DFT results

yttrium copper scandium sulfide (YCu2ScS4) [P2/m, monoclinic], (100) slab by r2SCAN meta-GGA -> surface energy per unit area 0.37 J m-2
LuInF6 [R-3], (01-12) surface by r2SCAN meta-GGA -> surface energy per unit area 0.75 J m-2
gadolinium silver gallium oxide (Gd8AgGa7O24) [P21/m, monoclinic], (10-1) slab by r2SCAN meta-GGA -> surface energy per unit area 1.35 J m-2
rubidium silver bismuth fluoride (RbAg7Bi8F32) [P4/mmm, tetragonal], (101) slab by r2SCAN meta-GGA -> surface energy per unit area 0.32 J m-2
Na2In2Te3 [C2/m], (021) surface by r2SCAN meta-GGA -> surface energy per unit area 0.30 J m-2
half-Heusler RuZrSb, (110) slab by r2SCAN meta-GGA -> surface energy per unit area 1.45 J m-2
zinc scandium gallium oxide (Zn2ScGaO5) [P63/mmc, hexagonal], (10-10) slab by r2SCAN meta-GGA -> surface energy per unit area 1.13 J m-2
barium zinc germanide (Ba4Zn4Ge19) [R3c, rhombohedral], (10-10) slab by r2SCAN meta-GGA (remark: may be polar) -> surface energy per unit area 0.73 J m-2